First-principles data

isolated slab with 5 metal-atom layers built from bulk ferroelectric Pca21 ZrO2 in the (111) orientation, polar direction c, 46 Å² surface cell with 1 H⁺ attached to the negative face and 1 OH⁻ to the positive face by r2SCAN+rVV10 (remark: not checked against measurements) => mean bond length of O bound to 2 cations (at the polarization's negative face) 2.01 Å, mean Bader charge of O bound to 2 cations (at the polarization's negative face) -1.28 e, mean bond length of O bound to 3 cations (at the polarization's negative face) 2.16 Å, mean Bader charge of O bound to 3 cations (at the polarization's negative face) -1.34 e, mean bond length of O bound to 4 cations (at the polarization's negative face) 2.19 Å, mean Bader charge of O bound to 4 cations (at the polarization's negative face) -1.34 e
M-phase (P21/c) HfO2 (-111) film with 2 layers of metal ions and vacuum on both sides, pristine surface by r2SCAN+rVV10 (remark: not checked against measurements) => mean bond length of O bound to 2 cations (at the surface) 1.97 Å, mean Bader charge of O bound to 2 cations (at the surface) -1.21 e, mean bond length of O bound to 3 cations (at the surface) 2.14 Å, mean Bader charge of O bound to 3 cations (at the surface) -1.33 e, mean bond length of O bound to 4 cations (at the surface) 2.19 Å, mean Bader charge of O bound to 4 cations (at the surface) -1.35 e